First-principles data

1. Ru5Co4Ni (P4/mmm, tetragonal): PBE (remark: doubtful: it includes the strain energy of another functional's geometry) formation energy per atom 0.34 eV per atom
2. CuGe2Pb3O6 (P4mm, tetragonal): PBE (remark: doubtful: it includes the strain energy of another functional's geometry) formation energy per atom -0.92 eV per atom
3. Ru3Pt (Immm, orthorhombic): TPSS (remark: doubtful: it includes the strain energy of another functional's geometry) formation energy per atom 0.41 eV per atom
4. ZrC12 (Fm-3m): PET-OMat-S (machine-learned potential) formation energy per atom 2.14 eV per atom
5. rocksalt LaN: MACE-MPA-0 (machine-learned potential) formation energy per atom -1.38 eV per atom [experiment: formation enthalpy -71.5 kcal/mol, or -1.55 eV/atom (298 K)]
6. ordered Mg0.5Cd0.5Al0.5Ga1.5Se4 (R3m, rhombohedral): PBEsol formation energy per atom -0.63 eV per atom
7. ordered In0.5Al0.5P0.5As0.5 (P3m1, trigonal): PBE+D3 formation energy per atom -0.36 eV per atom
8. ordered CdBeS1.5Te0.5 (P3m1, trigonal): PBE formation energy per atom -0.53 eV per atom